{"compound": "lanthanum bismuth iron oxide (LaBiFe₂O₆)", "space_group": "#155", "method": "HSE06", "remark": "doubtful: it includes the strain energy of another functional's geometry", "formation energy referenced to the R3̄c phases of LaFeO₃ and BiFeO₃ [meV/atom]": -2.041}